First-principles data

| Crystal | System | Theory | Remark | Shortest Pt-Pt distance within the cluster [Å] | Shortest distance to a surface O atom [Å] | Net Bader charge on the cluster [e] | Net Hirshfeld spin moment on the cluster [μB] | Adhesion energy against the free cluster frozen in this shape (positive if bound) [eV] |
|---|---|---|---|---|---|---|---|---|
| cluster of 3 Pt atoms on TiN(111) where the next N layer is replaced in full by O | most stable structure that is 3D or stands on the surface | r²SCAN+rVV10 | an idealized termination | 2.41 | 2.07 | 0.34 | 0.0 | 2.69 |
| 4-atom Pt cluster on the bare MgO(100) surface | most stable isomer lying flat on the surface | r²SCAN+rVV10 | the flat form isn't level | 2.41 | 2.06 | -0.91 | 0.1 | 4.72 |